Relaxed structures from a DFT study of an Al vacancy near the interface of pseudomorphic Al0.25Ga0.75N on GaN(0001)

They can include metastable forms and reference structures, such as a clean host or a free molecule. Learned potentials proposed many of the starting structures, and made any amorphous part.

A periodic cell (Al19Ga140N160, charge +3), relaxed in r2SCAN:
319
Lattice="12.7344 0 0 0 11.0283 0 0 0 25.7721" pbc="T T T"
N 6.352 7.353 0.635
N 3.171 1.836 0.675
N 6.354 1.84 0.717
N 9.535 1.839 0.671
N 12.719 1.84 0.718
N 1.574 4.594 0.722
N 4.762 4.597 0.71
N 7.942 4.604 0.694
N 11.129 4.596 0.717
N 3.17 7.353 0.711
N 9.525 7.351 0.692
N 12.715 7.353 0.672
N 1.577 10.108 0.719
N 4.762 10.107 0.715
N 7.944 10.107 0.71
N 11.124 10.108 0.714
Ga 4.767 6.438 1.349
Ga 7.934 6.439 1.349
Ga 1.582 0.923 1.359
Ga 4.756 0.924 1.36
Ga 7.951 0.924 1.358
Ga 11.123 0.923 1.357
Ga 3.168 3.67 1.357
Ga 6.354 3.68 1.36
Ga 9.534 3.674 1.351
Ga 12.719 3.675 1.371
Ga 1.569 6.436 1.356
Ga 11.128 6.438 1.352
Ga 3.166 9.189 1.367
Ga 6.353 9.179 1.351
Ga 9.537 9.187 1.362
Ga 12.718 9.185 1.358
N 1.584 0.923 3.302
N 4.765 0.922 3.301
N 7.951 0.921 3.299
N 11.13 0.922 3.3
N 3.176 3.677 3.3
N 6.359 3.68 3.3
N 9.538 3.678 3.295
N 12.723 3.679 3.309
N 1.58 6.438 3.299
N 4.77 6.438 3.292
N 7.945 6.438 3.291
N 11.131 6.438 3.295
N 3.175 9.192 3.305
N 6.358 9.187 3.292
N 9.54 9.19 3.3
N 12.724 9.191 3.301
Ga 3.175 1.841 3.948
Ga 6.359 1.841 3.943
Ga 9.542 1.842 3.946
Ga 12.725 1.84 3.945
Ga 1.584 4.598 3.944
Ga 4.767 4.599 3.942
Ga 7.95 4.6 3.943
Ga 11.131 4.599 3.943
Ga 3.175 7.353 3.943
Ga 6.358 7.354 3.948
Ga 9.54 7.353 3.944
Ga 12.724 7.355 3.946
Ga 1.582 10.113 3.944
Ga 4.768 10.111 3.943
Ga 7.949 10.11 3.942
Ga 11.133 10.112 3.943
N 3.181 1.843 5.895
N 6.364 1.844 5.892
N 9.547 1.844 5.894
N 12.731 1.842 5.894
N 1.589 4.6 5.893
N 4.773 4.601 5.892
N 7.955 4.601 5.893
N 11.138 4.6 5.894
N 3.182 7.355 5.892
N 6.365 7.356 5.895
N 9.546 7.355 5.894
N 12.73 7.356 5.895
N 1.589 10.113 5.893
N 4.774 10.113 5.892
N 7.955 10.113 5.892
N 11.138 10.113 5.893
Ga 1.589 0.923 6.53
Ga 4.773 0.924 6.529
Ga 7.955 0.924 6.527
Ga 11.14 0.924 6.528
Ga 3.181 3.681 6.529
Ga 6.364 3.682 6.53
Ga 9.547 3.682 6.531
Ga 12.732 3.681 6.529
Ga 1.59 6.437 6.529
Ga 4.772 6.438 6.531
Ga 7.956 6.437 6.533
Ga 11.139 6.438 6.531
Ga 3.181 9.194 6.528
Ga 6.364 9.194 6.531
Ga 9.548 9.194 6.53
Ga 12.732 9.195 6.529
N 1.595 0.925 8.485
N 4.777 0.925 8.484
N 7.961 0.926 8.482
N 11.146 0.925 8.483
N 0.004 3.683 8.487
N 3.186 3.683 8.485
N 6.37 3.684 8.49
N 9.552 3.684 8.488
N 1.596 6.439 8.484
N 4.779 6.44 8.488
N 7.962 6.439 8.492
N 11.145 6.441 8.489
N 0.004 9.196 8.484
N 3.186 9.196 8.485
N 6.369 9.195 8.488
N 9.554 9.195 8.489
Ga 0.005 1.843 9.113
Ga 3.186 1.846 9.113
Ga 6.369 1.842 9.112
Ga 9.554 1.843 9.108
Ga 1.597 4.603 9.116
Ga 4.776 4.602 9.114
Ga 7.962 4.602 9.119
Ga 11.147 4.601 9.112
Ga 0.007 7.359 9.111
Ga 3.186 7.358 9.113
Ga 6.37 7.359 9.116
Ga 9.554 7.357 9.117
Ga 1.595 10.116 9.115
Ga 4.777 10.117 9.113
Ga 7.961 10.118 9.11
Ga 11.15 10.117 9.111
N 0.011 1.843 11.075
N 3.191 1.849 11.072
N 6.373 1.844 11.075
N 9.56 1.845 11.068
N 1.605 4.607 11.081
N 4.779 4.605 11.079
N 7.967 4.606 11.094
N 11.152 4.603 11.077
N 0.015 7.36 11.073
N 3.193 7.358 11.076
N 6.377 7.36 11.086
N 9.56 7.356 11.091
N 1.601 10.117 11.077
N 4.781 10.119 11.075
N 7.965 10.122 11.072
N 11.158 10.119 11.073
Ga 1.603 0.926 11.702
Ga 4.778 0.928 11.7
Ga 7.968 0.931 11.697
Ga 11.153 0.929 11.697
Ga 0.014 3.682 11.688
Ga 3.192 3.682 11.707
Ga 6.365 3.679 11.688
Ga 9.566 3.677 11.69
Ga 1.606 6.443 11.708
Ga 4.779 6.44 11.699
Ga 7.965 6.444 11.703
Ga 11.165 6.439 11.691
Ga 0.013 9.197 11.701
Ga 3.192 9.195 11.696
Ga 6.373 9.207 11.693
Ga 9.562 9.209 11.678
N 0.017 3.686 13.647
N 9.569 9.213 13.639
N 1.637 0.944 13.672
N 4.752 0.947 13.669
N 11.128 0.948 13.669
N 8.001 0.951 13.666
N 9.572 3.645 13.67
N 3.2 3.654 13.683
N 6.365 3.68 13.657
N 1.588 6.462 13.685
N 4.816 6.458 13.675
N 7.944 6.463 13.73
N 11.206 6.457 13.672
N 0.017 9.163 13.673
N 3.197 9.189 13.656
N 6.377 9.179 13.661
Ga 7.971 4.561 14.219
Al 6.348 7.393 14.226
Ga 9.609 7.387 14.211
Ga 0.018 1.847 14.268
Al 3.195 1.848 14.263
Ga 6.373 1.833 14.272
Al 9.566 1.838 14.256
Ga 1.606 4.605 14.276
Ga 4.781 4.612 14.287
Ga 11.166 4.599 14.264
Al 0.033 7.366 14.264
Ga 3.206 7.36 14.296
Ga 1.61 10.118 14.275
Ga 4.78 10.124 14.275
Ga 7.97 10.127 14.265
Ga 11.168 10.126 14.265
N 0.017 1.885 16.237
N 3.195 1.854 16.166
N 6.378 1.88 16.242
N 9.565 1.85 16.162
N 1.574 4.59 16.247
N 11.189 4.587 16.24
N 0.035 7.36 16.173
N 6.377 7.393 16.161
N 9.592 7.405 16.245
N 1.644 10.094 16.245
N 4.75 10.102 16.229
N 8.016 10.107 16.221
N 11.135 10.1 16.236
N 4.825 4.609 16.282
N 7.941 4.577 16.257
N 3.244 7.38 16.295
Ga 7.977 6.456 16.393
Ga 1.611 0.928 16.827
Ga 4.771 0.924 16.831
Ga 7.978 0.929 16.829
Ga 11.159 0.933 16.814
Al 0.019 3.681 16.829
Ga 3.188 3.678 16.828
Al 6.364 3.669 16.821
Ga 9.583 3.669 16.81
Ga 1.624 6.44 16.84
Ga 11.193 6.437 16.807
Ga 0.023 9.197 16.83
Al 3.208 9.2 16.841
Al 9.566 9.225 16.806
Ga 4.858 6.46 16.877
Ga 6.385 9.236 16.882
N 0.002 3.692 18.73
N 6.346 3.651 18.727
N 3.194 9.19 18.743
N 9.564 9.229 18.712
N 1.619 0.942 18.793
N 4.71 0.961 18.796
N 8.021 0.972 18.798
N 11.133 0.956 18.783
N 3.17 3.648 18.799
N 9.572 3.651 18.787
N 1.615 6.457 18.811
N 11.212 6.452 18.784
N 0.011 9.155 18.801
N 6.374 9.309 18.757
N 4.947 6.467 18.986
Al 3.163 1.834 19.401
Ga 6.348 1.761 19.395
Al 9.584 1.81 19.398
Ga 0.016 1.858 19.405
Ga 1.583 4.599 19.418
Ga 11.17 4.593 19.42
Al 0.067 7.365 19.401
Ga 1.608 10.12 19.407
Ga 4.798 10.101 19.373
Ga 7.929 10.109 19.375
Ga 11.186 10.159 19.402
Ga 7.938 4.238 19.498
Ga 4.755 4.474 19.461
Ga 3.182 7.41 19.468
Ga 9.87 7.564 19.482
N 6.175 6.745 19.621
N 6.198 6.93 20.885
N 3.149 1.827 21.29
N 9.554 1.839 21.284
N 9.517 7.392 21.324
N 12.7 7.352 21.284
N 6.353 1.861 21.355
N 12.72 1.875 21.361
N 4.761 4.512 21.384
N 7.916 4.531 21.356
N 1.534 4.576 21.369
N 11.162 4.577 21.363
N 3.119 7.398 21.396
N 1.605 10.087 21.363
N 4.708 10.089 21.354
N 7.986 10.096 21.351
N 11.091 10.085 21.352
Ga 7.957 6.392 21.892
Ga 1.57 0.912 21.987
Ga 11.137 0.918 21.987
Ga 4.725 0.95 21.982
Ga 7.974 0.958 21.981
Ga 3.12 3.631 22.004
Al 6.325 3.641 22.009
Ga 9.58 3.645 22.007
Al 12.722 3.666 21.987
Ga 1.528 6.427 22.001
Ga 4.616 6.357 21.985
Ga 11.154 6.416 21.999
Al 3.149 9.197 22.001
Al 9.534 9.215 21.991
Ga 12.72 9.184 21.983
Ga 6.343 9.467 22.034
N 7.88 6.461 23.825
N 1.607 0.938 23.931
N 4.723 0.938 23.925
N 7.979 0.937 23.922
N 11.089 0.937 23.927
N 3.158 3.632 23.938
N 9.531 3.637 23.93
N 6.348 3.669 23.87
N 12.712 3.675 23.867
N 1.528 6.45 23.937
N 4.789 6.451 23.891
N 11.148 6.454 23.924
N 6.348 9.149 23.897
N 12.714 9.148 23.925
N 3.161 9.192 23.875
N 9.534 9.187 23.857
Ga 7.932 4.594 24.532
Al 6.34 7.346 24.522
Ga 9.521 7.357 24.529
Al 3.16 1.834 24.564
Ga 6.35 1.834 24.558
Al 9.538 1.835 24.562
Ga 12.718 1.842 24.554
Ga 1.562 4.589 24.561
Ga 4.756 4.582 24.552
Ga 11.133 4.59 24.558
Ga 3.152 7.361 24.551
Al 12.711 7.357 24.563
Ga 1.569 10.11 24.556
Ga 4.727 10.113 24.563
Ga 7.967 10.112 24.558
Ga 11.128 10.108 24.552

A periodic cell (Al19Ga140N160, charge +3), relaxed in r2SCAN:
319
Lattice="12.7344 0 0 0 11.0283 0 0 0 25.7721" pbc="T T T"
N 6.363 7.356 0.638
N 3.181 1.843 0.666
N 6.363 1.846 0.707
N 9.544 1.841 0.659
N 12.729 1.842 0.709
N 1.586 4.597 0.71
N 4.776 4.605 0.694
N 7.954 4.599 0.709
N 11.138 4.597 0.705
N 3.184 7.356 0.698
N 9.544 7.355 0.709
N 12.728 7.354 0.663
N 1.587 10.112 0.712
N 4.774 10.11 0.698
N 7.95 10.107 0.693
N 11.132 10.11 0.707
Ga 4.766 0.926 1.348
Ga 7.96 0.924 1.345
Ga 11.132 0.925 1.349
Ga 3.181 3.675 1.347
Ga 1.582 6.439 1.348
Ga 4.778 6.441 1.347
Ga 6.362 9.185 1.347
Ga 1.592 0.927 1.352
Ga 6.36 3.68 1.362
Ga 9.55 3.67 1.352
Ga 12.73 3.677 1.361
Ga 7.946 6.441 1.35
Ga 11.146 6.435 1.353
Ga 3.179 9.194 1.357
Ga 9.544 9.196 1.361
Ga 12.728 9.187 1.351
N 1.593 0.922 3.296
N 4.773 0.92 3.292
N 7.959 0.919 3.29
N 11.139 0.921 3.294
N 3.185 3.677 3.292
N 6.365 3.678 3.3
N 9.549 3.675 3.295
N 12.733 3.678 3.302
N 1.59 6.437 3.292
N 4.778 6.437 3.29
N 7.954 6.436 3.292
N 11.142 6.435 3.296
N 3.184 9.191 3.297
N 6.365 9.187 3.29
N 9.547 9.191 3.3
N 12.732 9.189 3.295
Ga -0.001 1.838 3.942
Ga 3.184 1.84 3.944
Ga 6.366 1.837 3.94
Ga 9.549 1.837 3.944
Ga 1.593 4.597 3.94
Ga 4.774 4.598 3.942
Ga 7.959 4.596 3.942
Ga 11.141 4.596 3.943
Ga 0 7.353 3.945
Ga 3.184 7.353 3.94
Ga 6.366 7.354 3.947
Ga 9.549 7.352 3.941
Ga 1.59 10.111 3.94
Ga 4.775 10.11 3.941
Ga 7.956 10.11 3.942
Ga 11.142 10.111 3.941
N 0.002 1.837 5.893
N 3.187 1.838 5.894
N 6.369 1.837 5.891
N 9.552 1.836 5.893
N 1.596 4.595 5.891
N 4.778 4.596 5.893
N 7.961 4.595 5.892
N 11.144 4.594 5.893
N 0.003 7.351 5.894
N 3.187 7.351 5.891
N 6.37 7.352 5.895
N 9.552 7.351 5.892
N 1.595 10.108 5.892
N 4.778 10.109 5.892
N 7.959 10.108 5.892
N 11.144 10.108 5.892
Ga 1.595 0.918 6.53
Ga 4.778 0.918 6.532
Ga 7.96 0.918 6.531
Ga 11.145 0.918 6.53
Ga 0.004 3.675 6.529
Ga 3.187 3.676 6.531
Ga 6.369 3.675 6.531
Ga 9.553 3.675 6.53
Ga 1.596 6.432 6.53
Ga 4.778 6.432 6.532
Ga 7.962 6.432 6.532
Ga 11.145 6.432 6.53
Ga 0.003 9.19 6.53
Ga 3.186 9.189 6.531
Ga 6.369 9.19 6.532
Ga 9.552 9.19 6.53
N 1.599 0.917 8.487
N 4.782 0.916 8.49
N 7.962 0.915 8.489
N 11.147 0.916 8.486
N 0.007 3.674 8.488
N 3.191 3.674 8.488
N 6.372 3.672 8.491
N 9.556 3.672 8.487
N 1.6 6.431 8.487
N 4.782 6.431 8.49
N 7.965 6.43 8.49
N 11.149 6.431 8.486
N 0.006 9.188 8.487
N 3.19 9.188 8.491
N 6.372 9.188 8.49
N 9.554 9.188 8.489
Ga 0.006 1.833 9.115
Ga 3.19 1.836 9.117
Ga 6.373 1.834 9.122
Ga 9.556 1.833 9.115
Ga 1.6 4.593 9.117
Ga 4.781 4.593 9.12
Ga 7.966 4.59 9.117
Ga 11.148 4.592 9.114
Ga 0.008 7.35 9.114
Ga 3.191 7.349 9.12
Ga 6.373 7.349 9.117
Ga 9.558 7.349 9.116
Ga 1.597 10.108 9.118
Ga 4.782 10.107 9.121
Ga 7.963 10.107 9.12
Ga 11.149 10.106 9.117
N 0.008 1.83 11.079
N 3.195 1.836 11.081
N 6.375 1.832 11.09
N 9.556 1.829 11.078
N 1.607 4.593 11.083
N 4.784 4.595 11.088
N 7.97 4.588 11.083
N 11.15 4.59 11.079
N 0.013 7.347 11.076
N 3.196 7.347 11.088
N 6.378 7.347 11.083
N 9.562 7.346 11.082
N 1.599 10.107 11.084
N 4.786 10.106 11.09
N 7.962 10.104 11.087
N 11.15 10.104 11.082
Ga 1.602 0.918 11.706
Ga 4.781 0.916 11.712
Ga 7.968 0.913 11.711
Ga 11.15 0.913 11.704
Ga 0.011 3.67 11.69
Ga 3.196 3.672 11.71
Ga 6.375 3.673 11.7
Ga 9.562 3.665 11.702
Ga 1.602 6.43 11.706
Ga 4.788 6.431 11.709
Ga 7.972 6.426 11.696
Ga 11.157 6.428 11.7
Ga 0.007 9.184 11.704
Ga 3.191 9.188 11.699
Ga 6.374 9.183 11.71
Ga 9.557 9.186 11.697
N 0.017 3.669 13.648
N 1.635 0.937 13.678
N 4.755 0.929 13.694
N 7.994 0.921 13.692
N 11.121 0.926 13.676
N 3.206 3.643 13.691
N 9.565 3.625 13.677
N 6.377 3.675 13.671
N 1.582 6.449 13.683
N 7.952 6.436 13.673
N 11.191 6.442 13.674
N 4.827 6.452 13.697
N 6.373 9.139 13.698
N 0.007 9.151 13.677
N 3.192 9.188 13.668
N 9.551 9.182 13.666
Ga 0.007 1.831 14.272
Al 3.193 1.838 14.271
Ga 6.378 1.835 14.282
Al 9.561 1.822 14.265
Ga 1.604 4.59 14.273
Ga 4.79 4.601 14.287
Ga 7.983 4.583 14.265
Ga 11.16 4.583 14.266
Al 0.016 7.349 14.259
Al 6.404 7.332 14.251
Ga 9.572 7.338 14.262
Ga 3.198 7.352 14.277
Ga 1.593 10.112 14.272
Ga 4.783 10.104 14.28
Ga 7.96 10.097 14.286
Ga 11.149 10.102 14.276
N 3.199 1.849 16.181
N 9.55 1.807 16.172
N 0.002 1.863 16.241
N 1.58 4.575 16.246
N 7.962 4.558 16.248
N 11.194 4.559 16.234
N 0.026 7.348 16.165
N 6.449 7.309 16.191
N 9.582 7.366 16.246
N 1.621 10.097 16.242
N 11.1 10.072 16.249
N 6.377 1.883 16.261
N 4.831 4.621 16.298
N 3.218 7.393 16.277
N 4.76 10.078 16.281
N 7.959 10.057 16.296
Ga 1.601 0.93 16.83
Ga 4.782 0.931 16.826
Ga 7.962 0.906 16.835
Ga 11.145 0.903 16.833
Ga 9.588 3.635 16.823
Al 0.019 3.663 16.825
Ga 3.201 3.686 16.835
Al 6.392 3.687 16.834
Ga 1.602 6.429 16.82
Ga 8.037 6.387 16.849
Ga 11.188 6.411 16.819
Ga 4.837 6.49 16.802
Ga 6.348 9.115 16.802
Ga -0.001 9.18 16.825
Al 3.169 9.205 16.829
Al 9.548 9.164 16.83
N 0.028 3.667 18.724
N 6.424 3.744 18.737
N 9.495 9.101 18.732
N 3.133 9.233 18.731
N 7.961 0.872 18.808
N 11.098 0.904 18.798
N 1.632 0.969 18.796
N 4.758 0.965 18.798
N 9.576 3.6 18.786
N 3.24 3.708 18.808
N 11.196 6.422 18.783
N 1.571 6.455 18.792
N 12.715 9.149 18.792
N 4.987 6.758 18.917
N 6.189 8.857 18.917
Ga 8.051 4.687 19.327
Ga 9.501 7.223 19.323
Al 9.547 1.806 19.395
Ga 12.722 1.84 19.401
Al 3.181 1.88 19.4
Ga 6.391 1.865 19.412
Ga 1.593 4.596 19.41
Ga 4.851 4.586 19.448
Ga 11.174 4.564 19.387
Al 12.718 7.354 19.393
Ga 3.058 7.459 19.439
Ga 7.997 10.057 19.445
Ga 11.114 10.073 19.401
Ga 1.533 10.153 19.409
Ga 4.625 10.192 19.44
N 5.815 7.678 19.565
N 6.054 7.54 20.847
N 9.538 1.827 21.279
N 3.171 1.862 21.283
N 7.925 4.595 21.305
N 11.172 4.573 21.346
N 9.524 7.381 21.303
N 12.72 7.362 21.279
N 6.364 1.899 21.356
N 12.718 1.876 21.355
N 1.55 4.586 21.359
N 4.809 4.595 21.362
N 3.133 7.422 21.357
N 1.596 10.108 21.357
N 4.693 10.136 21.357
N 7.973 10.089 21.359
N 11.082 10.079 21.351
Ga 4.672 6.417 21.943
Ga 6.329 9.296 21.943
Ga 1.581 0.939 21.979
Ga 7.959 0.945 21.982
Ga 11.131 0.913 21.972
Ga 4.75 0.98 21.988
Ga 9.577 3.638 21.961
Ga 3.157 3.674 21.985
Al 6.373 3.691 21.973
Al 12.728 3.67 21.974
Ga 8.171 6.307 22.044
Ga 1.54 6.433 21.989
Ga 11.172 6.425 21.962
Al 3.138 9.223 21.997
Al 9.541 9.182 21.969
Ga 12.713 9.191 21.979
N 6.367 3.684 23.847
N 9.54 9.185 23.846
N 1.621 0.95 23.921
N 4.735 0.948 23.921
N 7.983 0.937 23.917
N 11.099 0.94 23.915
N 3.182 3.647 23.92
N 9.539 3.639 23.904
N 12.728 3.681 23.856
N 1.549 6.459 23.922
N 4.814 6.474 23.859
N 7.912 6.458 23.901
N 11.164 6.458 23.905
N 6.351 9.138 23.858
N 3.168 9.202 23.863
N 12.723 9.155 23.92
Ga 6.361 1.847 24.545
Al 9.546 1.836 24.546
Ga 12.725 1.848 24.543
Ga 1.578 4.596 24.547
Ga 4.779 4.598 24.532
Ga 11.142 4.593 24.54
Ga 3.17 7.371 24.538
Al 6.353 7.361 24.529
Ga 1.577 10.121 24.549
Ga 4.754 10.115 24.537
Ga 7.958 10.105 24.53
Ga 11.131 10.113 24.541
Al 3.174 1.847 24.554
Ga 7.947 4.571 24.558
Ga 9.564 7.375 24.557
Al 12.725 7.36 24.55

A periodic cell (Al19Ga140N160, charge +3), relaxed in r2SCAN:
319
Lattice="12.7344 0 0 0 11.0283 0 0 0 25.7721" pbc="T T T"
N 6.369 7.356 0.638
N 0.003 1.842 0.709
N 3.188 1.841 0.66
N 6.369 1.846 0.707
N 9.551 1.843 0.666
N 1.594 4.597 0.705
N 4.778 4.599 0.709
N 7.956 4.605 0.694
N 11.146 4.597 0.71
N 0.004 7.354 0.663
N 3.188 7.355 0.709
N 9.548 7.355 0.698
N 1.6 10.11 0.707
N 4.782 10.107 0.693
N 7.958 10.11 0.698
N 11.145 10.112 0.712
Ga 1.599 0.924 1.349
Ga 4.772 0.924 1.345
Ga 7.966 0.926 1.349
Ga 9.551 3.675 1.347
Ga 7.954 6.441 1.347
Ga 11.149 6.439 1.348
Ga 6.37 9.185 1.347
Ga 11.14 0.927 1.352
Ga 0.002 3.677 1.361
Ga 3.182 3.67 1.353
Ga 6.372 3.68 1.362
Ga 1.586 6.435 1.353
Ga 4.786 6.441 1.35
Ga 0.004 9.187 1.351
Ga 3.188 9.196 1.361
Ga 9.553 9.194 1.357
N 1.593 0.921 3.294
N 4.773 0.919 3.29
N 7.959 0.92 3.292
N 11.139 0.922 3.297
N 3.183 3.675 3.295
N 6.366 3.678 3.3
N 9.546 3.677 3.292
N 12.733 3.678 3.302
N 1.59 6.435 3.296
N 4.778 6.436 3.292
N 7.954 6.436 3.29
N 11.141 6.437 3.292
N -0.001 9.189 3.295
N 3.185 9.191 3.3
N 6.366 9.187 3.29
N 9.548 9.191 3.297
Ga -0.001 1.838 3.942
Ga 3.183 1.837 3.944
Ga 6.366 1.837 3.94
Ga 9.548 1.84 3.944
Ga 1.591 4.596 3.943
Ga 4.773 4.596 3.942
Ga 7.958 4.598 3.942
Ga 11.139 4.597 3.94
Ga 3.183 7.352 3.942
Ga 6.366 7.354 3.947
Ga 9.549 7.353 3.94
Ga 12.732 7.353 3.945
Ga 1.59 10.111 3.941
Ga 4.776 10.11 3.942
Ga 7.957 10.11 3.941
Ga 11.142 10.111 3.94
N 3.181 1.836 5.893
N 6.363 1.837 5.891
N 9.545 1.838 5.894
N 12.73 1.837 5.893
N 1.588 4.594 5.893
N 4.771 4.595 5.892
N 7.954 4.596 5.893
N 11.137 4.595 5.891
N 3.18 7.351 5.892
N 6.363 7.352 5.895
N 9.545 7.352 5.891
N 12.729 7.351 5.894
N 1.588 10.108 5.892
N 4.773 10.108 5.892
N 7.954 10.109 5.892
N 11.137 10.108 5.892
Ga 1.587 0.918 6.53
Ga 4.772 0.918 6.531
Ga 7.954 0.918 6.532
Ga 11.137 0.918 6.53
Ga 3.179 3.674 6.53
Ga 6.363 3.675 6.531
Ga 9.545 3.676 6.531
Ga 12.728 3.675 6.529
Ga 1.587 6.432 6.53
Ga 4.77 6.432 6.532
Ga 7.954 6.432 6.532
Ga 11.136 6.432 6.53
Ga 3.18 9.19 6.53
Ga 6.363 9.19 6.532
Ga 9.546 9.19 6.531
Ga 12.729 9.19 6.53
N 1.584 0.916 8.486
N 4.77 0.915 8.489
N 7.95 0.916 8.49
N 11.133 0.917 8.487
N 3.176 3.672 8.487
N 6.36 3.672 8.491
N 9.541 3.674 8.488
N 12.725 3.674 8.488
N 1.583 6.431 8.486
N 4.767 6.43 8.49
N 7.95 6.431 8.49
N 11.132 6.431 8.487
N 3.178 9.188 8.489
N 6.36 9.188 8.49
N 9.542 9.188 8.491
N 12.726 9.188 8.487
Ga 3.176 1.833 9.115
Ga 6.36 1.834 9.122
Ga 9.542 1.836 9.117
Ga 12.726 1.833 9.115
Ga 1.584 4.592 9.114
Ga 4.766 4.59 9.117
Ga 7.951 4.593 9.12
Ga 11.132 4.593 9.117
Ga 3.174 7.349 9.116
Ga 6.359 7.349 9.117
Ga 9.542 7.349 9.12
Ga 12.725 7.35 9.114
Ga 1.584 10.107 9.117
Ga 4.769 10.107 9.12
Ga 7.95 10.107 9.121
Ga 11.136 10.108 9.118
N 3.176 1.829 11.078
N 6.357 1.832 11.09
N 9.538 1.836 11.081
N 12.724 1.83 11.079
N 1.583 4.59 11.079
N 4.762 4.588 11.083
N 7.948 4.595 11.088
N 11.126 4.593 11.083
N 3.17 7.346 11.082
N 6.354 7.348 11.083
N 9.536 7.347 11.087
N 12.72 7.348 11.076
N 1.582 10.104 11.082
N 4.771 10.104 11.087
N 7.946 10.107 11.09
N 11.134 10.107 11.084
Ga 1.582 0.913 11.704
Ga 4.764 0.913 11.711
Ga 7.951 0.916 11.712
Ga 11.13 0.918 11.706
Ga 3.17 3.665 11.702
Ga 6.357 3.673 11.7
Ga 9.537 3.672 11.71
Ga 12.721 3.67 11.69
Ga 1.575 6.427 11.7
Ga 4.76 6.426 11.696
Ga 7.944 6.431 11.709
Ga 11.13 6.43 11.706
Ga 3.175 9.186 11.697
Ga 6.358 9.183 11.71
Ga 9.542 9.188 11.699
Ga 12.725 9.185 11.704
N 12.715 3.669 13.648
N 1.611 0.927 13.676
N 4.739 0.921 13.692
N 7.977 0.93 13.693
N 11.097 0.937 13.679
N 3.167 3.625 13.677
N 9.526 3.643 13.691
N 6.356 3.675 13.671
N 1.541 6.442 13.674
N 4.78 6.436 13.673
N 11.151 6.449 13.683
N 7.906 6.452 13.697
N 6.359 9.14 13.698
N 3.181 9.182 13.666
N 9.54 9.188 13.667
N 12.726 9.151 13.677
Al 3.171 1.822 14.266
Ga 6.355 1.835 14.282
Al 9.539 1.838 14.271
Ga 12.725 1.831 14.272
Ga 1.572 4.583 14.266
Ga 4.75 4.583 14.264
Ga 7.943 4.601 14.287
Ga 11.128 4.59 14.273
Ga 3.16 7.338 14.262
Al 6.328 7.332 14.251
Al 12.717 7.349 14.259
Ga 9.535 7.352 14.277
Ga 1.583 10.102 14.276
Ga 4.772 10.097 14.286
Ga 7.949 10.104 14.279
Ga 11.139 10.112 14.272
N 3.182 1.807 16.172
N 9.534 1.849 16.181
N 12.731 1.864 16.241
N 1.538 4.559 16.234
N 4.77 4.558 16.248
N 11.153 4.575 16.246
N 6.284 7.31 16.19
N 12.708 7.348 16.165
N 3.15 7.367 16.245
N 1.632 10.073 16.249
N 11.112 10.097 16.242
N 6.356 1.883 16.261
N 7.902 4.621 16.298
N 9.515 7.393 16.276
N 4.773 10.057 16.296
N 7.973 10.078 16.281
Ga 1.588 0.903 16.833
Ga 4.771 0.906 16.835
Ga 7.951 0.932 16.826
Ga 11.132 0.93 16.83
Ga 3.144 3.635 16.823
Al 6.34 3.687 16.834
Ga 9.531 3.687 16.835
Al 12.714 3.663 16.826
Ga 1.544 6.411 16.82
Ga 4.695 6.387 16.846
Ga 11.13 6.429 16.82
Ga 7.896 6.49 16.801
Ga 6.385 9.116 16.802
Ga -0.001 9.18 16.825
Al 3.184 9.164 16.831
Al 9.564 9.206 16.829
N 6.308 3.745 18.737
N 12.704 3.667 18.724
N 3.238 9.1 18.732
N 9.6 9.234 18.731
N 1.633 0.904 18.798
N 4.771 0.872 18.808
N 7.973 0.967 18.798
N 11.1 0.969 18.796
N 3.156 3.6 18.787
N 9.492 3.708 18.808
N 1.536 6.422 18.784
N 11.162 6.456 18.792
N 0.017 9.148 18.792
N 7.746 6.758 18.916
N 6.545 8.858 18.916
Ga 4.681 4.688 19.328
Ga 3.232 7.222 19.325
Ga 0.01 1.84 19.401
Al 3.185 1.806 19.395
Ga 6.341 1.866 19.412
Al 9.551 1.881 19.4
Ga 1.558 4.564 19.387
Ga 7.881 4.586 19.448
Ga 11.139 4.596 19.41
Al 0.014 7.354 19.393
Ga 9.675 7.46 19.439
Ga 1.618 10.072 19.401
Ga 4.735 10.057 19.445
Ga 8.107 10.193 19.44
Ga 11.2 10.153 19.409
N 6.92 7.68 19.565
N 6.68 7.542 20.846
N 3.194 1.826 21.28
N 9.561 1.862 21.283
N 1.559 4.573 21.347
N 4.806 4.594 21.306
N 0.012 7.362 21.279
N 3.207 7.381 21.304
N 0.014 1.876 21.355
N 6.368 1.899 21.357
N 7.923 4.595 21.362
N 11.181 4.586 21.359
N 9.599 7.422 21.358
N 1.649 10.078 21.351
N 4.758 10.088 21.359
N 8.039 10.136 21.357
N 11.136 10.108 21.357
Ga 8.061 6.417 21.944
Ga 6.403 9.297 21.943
Ga 1.601 0.913 21.972
Ga 4.772 0.945 21.982
Ga 11.151 0.939 21.979
Ga 7.983 0.981 21.988
Ga 3.154 3.637 21.961
Al 0.003 3.67 21.974
Al 6.359 3.691 21.973
Ga 9.575 3.674 21.985
Ga 4.557 6.305 22.046
Ga 1.559 6.425 21.962
Ga 11.192 6.433 21.989
Ga 0.019 9.191 21.98
Al 3.191 9.182 21.97
Al 9.594 9.223 21.998
N 6.364 3.684 23.848
N 3.192 9.185 23.846
N 1.633 0.94 23.916
N 4.749 0.937 23.917
N 7.997 0.948 23.921
N 11.111 0.949 23.922
N 3.192 3.639 23.905
N 9.549 3.647 23.92
N 0.004 3.681 23.856
N 1.567 6.457 23.906
N 4.819 6.458 23.902
N 7.917 6.473 23.859
N 11.183 6.459 23.922
N 6.38 9.138 23.858
N 0.008 9.155 23.92
N 9.563 9.202 23.863
Ga 0.007 1.848 24.543
Al 3.185 1.836 24.547
Ga 6.371 1.846 24.546
Ga 1.589 4.593 24.54
Ga 7.953 4.598 24.532
Ga 11.154 4.596 24.547
Al 6.379 7.361 24.529
Ga 9.562 7.371 24.538
Ga 1.601 10.113 24.542
Ga 4.774 10.105 24.53
Ga 7.978 10.115 24.537
Ga 11.155 10.121 24.549
Al 9.558 1.846 24.555
Ga 4.784 4.57 24.558
Al 0.007 7.36 24.551
Ga 3.168 7.375 24.558
